First-principles data

cubic Ti4CoNi (F-43m) | r2SCAN | modulus of elasticity: 128 GPa | ν: 0.36 | theoretical density: 5.83 g cm⁻³ | bulk modulus −V(∂P/∂V): 154 GPa | K/μ: 3.29 | longitudinal sound velocity vL: 6.09 km/s